First-principles data

TiSe₂, 2D form by GGA-PBEsol → E_vac − EF 5.3 eV
ordered W₀.₅Mo₀.₅Te₂, 2D form by GGA-PBEsol → E_vac − EF 4.5 eV
MoS2, sheet, -0.5% biaxial strain in its plane by r2SCAN+rVV10 → E_vac − EF 5.9 eV
ZrSnSSe₃, 2D form by GGA-PBE → E_vac − EF 5.9 eV
ZrMoSe₄, 2D form by HSE (remark: doubtful: this k-mesh is coarse for a metal) → E_vac − EF 5.2 eV
HfNbSe₄, 2D form by r²SCAN → E_vac − EF 5.1 eV
ordered ReTe₁.₅S₀.₅, 2D form by GGA-PBEsol (remark: doubtful) → E_vac − EF 4.3 eV
NiSe, 2D form, +2% biaxial strain in its plane by GGA-PBEsol → E_vac − EF 4.6 eV